{"compound": "BiSbTe3", "system": "isolated sheet", "method": "LDA", "electron affinity [eV]": 4.8}